Computed values

CoMn8 [I4/mmm], on the lattice of CoNi8
functional: r²SCAN
remark: doubtful
electronic DOS in a window of about ±0.2 eV centered on the Fermi energy: 0.629 states/eV per atom
spin polarisation near the Fermi level: 64.93 %
maximum local spin moment: 2.768 Bohr magnetons

HfSc3Ta4Ga4 [I4mm]
functional: HSE06
calculated energy gap: 0.00 eV

BaSrCdCl6 [Imm2]
functional: r²SCAN
electron band mass: 0.77 m0

Ba4MgAl [P4/mmm]
functional: HISS
calculated energy gap: 0.00 eV

RuLiZn2 [Fm-3m]
functional: HSE06
bulk modulus B: 115 GPa

Ti2Al [P-62m]
functional: BLYP
remark: without LO-TO splitting
highest-frequency Γ mode without LO–TO splitting: 355 cm-1

CsRb2ReO4 [I-4], +1.6% biaxial strain in the (001) plane
functional: r²SCAN
remark: without LO-TO splitting
highest-frequency Γ mode without LO–TO splitting: 850 cm-1

Na3TiF7 [R3m]
functional: PET-MAD-S 1.6+D3(BJ) (machine-learned potential)
bulk modulus B: 48 GPa

AlIn3N2PAs [P1], -3% uniaxial strain along [001]
functional: PBEsol
lowest zone-center optical phonon frequency (negative if imaginary): 74.68 cm-1

ZnIn2O2Se2 [C2]
functional: HSE06
calculated min. direct gap: 0.818 eV

LiIrTe2 [R-3m]
functional: r²SCAN+D3(BJ)
electron band mass: 0.47 m0

KSrBiI6 [P312]
functional: HSE06
calculated energy gap: 3.71 eV